Computed values

## amorphous SiO2 with a surface OH density of 4.1 nm⁻², band of the bend of OH bonded to Si (mixed with the Si-O stretch of OH bonded to Si; motion of the slab's own bonds; the 3rd highest in wavenumber of 3 such; 2 modes per cell) at the reacting site before the step O-H* + SiMe3(OMe) → O-SiMe2(OMe)* + CH4, 1.5 nm² per periodic cell
r2SCAN+rVV10 results
remark: such values missed their lab check in r2SCAN+rVV10; one small patch, and a learned potential made the glass
intensity-weighted centroid of the harmonic frequencies: 863 1/cm